{"formula": "4H-SiC", "sg": "P63mc, No. 186", "case": "Mg–B complex (Mg_Si–B_Si), both on k sites of Si, spin moment 2 μB in charge state -1 and 1 μB in charge state -2", "xc": "HSE06 + one-dimensional multiphonon theory", "remark": "the spin is unsure; from an extrapolated curve; other routes probably dominate; such values missed their lab check badly, and real capture can be far faster", "direct multiphonon capture cross-section at 300 K (hole capture at charge -2) [cm²]": 1.6e-15, "direct multiphonon capture cross-section at 150 K (hole capture at charge -2) [cm²]": 2.5e-15, "direct multiphonon capture cross-section at 450 K (hole capture at charge -2) [cm²]": 1.7e-15, "direct multiphonon capture coefficient at 300 K (hole capture at charge -2) [cm³/s]": 1.5e-08, "activation energy of the capture cross-section near 300 K (hole capture at charge -2) [eV]": 0.00}
{"formula": "α-quartz SiO2", "sg": "P3221, No. 154", "case": "vacancy–C complex (V_O–C_O), net spin moment: 1 μB for charge +3, 0 μB for charge +2, metastable defect configuration for charge +2", "xc": "HISS", "remark": "one charge is never the lowest (negative U); a lower electronic state was found; the pair isn't bound at some charges; an unsure charge correction; such values missed their lab check", "relaxation energy (charge +3, from the geometry of charge +2) [eV]": 2.60, "relaxation energy (charge +2, from the geometry of charge +3) [eV]": 2.14}
{"formula": "Ni(iPr-amd)2 adsorbed on Ni/Si-terminated NiSi(111) precovered with 2.6 H per nm²", "case": "1.54 nm² cell, iPr-amd: N,N'-diisopropylacetamidinate", "xc": "r2SCAN+rVV10//rev-vdW-DF2", "remark": "the same calculation in rev-vdW-DF2 missed its lab check on clean surfaces; the layer rearranges into a higher form than its reference, and a lower one may exist; it binds differently on the clean surface", "change in adsorption energy from the clean surface (positive if weaker) [eV]": 0.09}
{"formula": "the aqueous cleavage of the Y-O bond of YCl2(H2O)-OY(OH)2(H2O) (a cluster model of Y2O3) by HF", "case": "3 further explicit waters, etchant at 1 mol/L, an alternative to the lowest path found, a path on which the metal first binds the new group", "xc": "PBE0-D3(BJ)/SMD//B3LYP-D4", "remark": "this method missed its lab check; the metal has fewer neighbors than in many solids, so may react far more easily than its film; the metal may hold too few waters; ωB97M-V's barriers on metals are below measured ones; forms with a further bridge, which can be much lower, were left out", "Gibbs energy barrier at 25 °C (largest rise from the reactants or any minimum reached first) [kJ/mol]": 46.6}
{"formula": "bare In0.5Ga0.5As(110)", "case": "etch step COF2(g) → COF (on 1 As) + F (on 1 In) (COF2 breaking its C-F bond), 1.46 nm² cell", "xc": "r2SCAN+rVV10", "remark": "not checked against measurements; the alloy is an ordered stand-in; the path starts from an adduct; the saddle covers only a later part of the step", "activation barrier (from the adsorbed state) [eV]": 0.06, "transition-state energy (relative to the separated reactants) [eV]": -0.52, "overall barrier (largest rise from any state to a later one) [eV]": 0.06}
{"formula": "amorphous In-Ga-Zn oxide (In:Ga:Zn = 1:1:4)", "case": "O atom (of a hydroxyl; neighbours Zn at 2.03 Å (which has 5 O), Zn at 2.06 Å (4 O), In at 2.33 Å (6 O); H at 0.997 Å; 1.0 Å from the defect) at interstitial H (charge +1; as a hydroxyl; nearest metals Zn at 2.4 Å, In at 2.5 Å, Zn at 2.5 Å, In at 2.6 Å and Zn at 2.7 Å)", "xc": "r2SCAN with half a core hole", "remark": "such values missed their lab check; a learned potential made the glass; includes a lasting rearrangement of the glass", "shift of the onset of the O K-edge absorption (relative to the same atom without the defect) [eV]": 1.94, "shift of the centroid of the O K-edge absorption (relative to the same atom without the defect) [eV]": 1.20}
{"formula": "SrTiO3 with an amorphous structure", "case": "reaction Sr-O + H2 → Sr-H + H-O of one molecule with one Sr-O bond, one 2.47 Å Sr–O bond selected for low product energy, attacked Sr with 8 O neighbours, leaving O with 1 Ti and 2 Sr neighbours at 102° and 117° to the bond", "xc": "rev-vdW-DF2 on r2SCAN+rVV10 geometries", "remark": "not checked against measurements; a learned potential made the glass; other bonds change too; the search is unsure in glasses with a metal", "energy of the molecule beside the bond before it reacts (relative to the free gas and the empty glass) [eV]": 0.38}
{"formula": "gaseous InMe(nPr)", "case": "name: methyl(propyl)indium", "xc": "binary-encounter-Bethe (BEB) theory on G0W0 levels//ωB97X-D3(BJ)", "remark": "not checked against measurements", "electron energy at the peak of the ionization cross section [eV]": 70}
{"formula": "a-In-Ga-O (cation ratio In:Ga = 1:5)", "case": "O atom (bonded to 4 Ga; 2.51 Å from the defect) at an O vacancy with two H 4.2 and 7.2 Å away (charge +2; as one H on metal and a hydroxyl; the missing O was bonded to 3 Ga; the metals nearest to the vacant site are Ga at 1.9 Å, Ga at 2.2 Å, Ga at 2.3 Å, Ga at 3.0 Å and Ga at 3.0 Å)", "xc": "r²SCAN", "remark": "such values missed their lab check; a learned potential made the glass", "quadrupole coupling C_Q of ¹⁷O [MHz]": -2.69, "field-gradient asymmetry η": 0.08}
{"formula": "Ag at the bcc Mo Σ11 (113)[1-10] symmetric tilt boundary", "case": "on the most open Mo site of the GB, 1 solute/0.99 nm²", "xc": "r²SCAN", "remark": "this method missed its lab check", "segregation energy from a substitutional site in bulk Mo (negative if bound) [eV]": -1.43}
{"formula": "TiAlN2", "sg": "I41/amd, No. 141", "case": "boron trapped by the nitrogen vacancy, B next to 3 Ti and 3 Al, including the vacancy's formation, B taken from α-rhombohedral B, removed N referred to the pure element", "xc": "r2SCAN+rVV10 on rescaled r2SCAN geometries", "remark": "not checked against measurements", "solution energy (without zero-point energy) [eV]": 3.94}
{"formula": "elementary step Hf(N(CH3)2)3(NH)* → Hf(N(CH3)2)3* + NH* on the Hf/N-terminated HfN(100) surface", "xc": "optB88-vdW//rev-vdW-DF2", "remark": "this method puts whole depositions too far uphill", "reaction energy (each species adsorbed separately) [eV]": 1.84}
{"formula": "entrance-channel complex of the protolysis Ti(CH3)Cl3(g) + CH3CH(CH3)OH(g) → Ti(CH3CH(CH3)O)Cl3(g) + CH4(g)", "case": "total electron spin 0", "xc": "ωB97X-D3(BJ)", "H-C distance (bond that the reaction forms) [Å]": 3.51, "H-C Mayer bond order (bond that the reaction forms)": 0.00}
{"formula": "clean (110) surface of tungsten", "case": "band of the bend of CH bonded to two C and Ru (mixed with the C-C stretch of CH bonded to two C and Ru; the 3rd highest in wavenumber of 6 such; 2 modes per cell) at the reacting site after the step RuCp2 → Ru(C5H5)* + C5H5*, computational cell 1.1 nm² in area", "xc": "rev-vdW-DF2", "remark": "not checked against measurements; the product may have lower forms", "infrared intensity (per cell, field normal to the surface) [km/mol]": 0.2}
{"formula": "a-In–Ga–Zn–O with cation ratio In:Ga:Zn = 3:1:1", "case": "O atom (bonded to 2 In and 1 Zn; 3.83 Å from the defect) at interstitial H (charge -1; as a hydroxyl; nearest metals Zn at 2.4 Å, In at 2.6 Å, Ga at 2.6 Å, In at 2.7 Å and In at 2.9 Å)", "xc": "r²SCAN", "remark": "such values missed their lab check; a learned potential made the glass; metals trap two of the electrons, and in HSE06 such forms are almost never as stable as charge +1; includes a lasting rearrangement of the glass", "quadrupole coupling C_Q of ¹⁷O [MHz]": 4.12, "field-gradient asymmetry η": 0.31}
{"formula": "diffusive transport of tantalum along the Rh(111)/TiN(111) coincidence interface (TiN terminated by Ti)", "case": "domain-matched at 16:13 surface unit cells, 13.9° twist, TiN carrying strains of -0.4% and -0.4%", "xc": "RPBE", "remark": "the same calculation in r2SCAN missed its lab check; an idealized interface; metastable, as the host can rebuild around the defect", "migration barrier of the pair of substitutional Ta and a vacancy on Rh sites (along [-101]) [eV]": 1.83, "migration barrier of the pair of substitutional Ta and a vacancy on Rh sites (along [1-21]) [eV]": 1.83}